First-principles data

Calculations on S at the I position (S_I) (4-fold site) in BaI2 (space group P31m, #157) (site fraction 1/18) with optB88-vdW yield a theoretical largest eigenvalue gap in the neighborhood of the Fermi level of 2.220 eV and a theoretical ε(lowest unoccupied) − ε(highest occupied) of 0.558 eV. With mBJ, we obtain for Hg at the Cd position (Hg_Cd) in CdMgO4Zn2 (space group I-4m2, #119) (site fraction 1/5) a theoretical largest eigenvalue gap in the neighborhood of the Fermi level of 1.653 eV and a theoretical ε(lowest unoccupied) − ε(highest occupied) of 1.653 eV.